[r²SCAN+U] orthorhombic SmErCr2O8 (F222, orthorhombic): volume = 13.3 A^3/atom